Crystal & Space group & Theory & Remark & FrTl$_2$Cl$_3$–FrIn$_2$Cl$_3$ mixing energy (I4/mmm endmembers as reference) [meV per atom] \\
\hline
FrTlInCl3 & Cmmm & r2SCAN+SOC & doubtful: the cell and its end members may not have kept one structure & 0.289 \\
orthorhombic Fr$_2$TlIn$_3$Cl$_6$ & No. 38 & r2SCAN+SOC & doubtful: the cell and its end members may not have kept one structure & -12.28 \\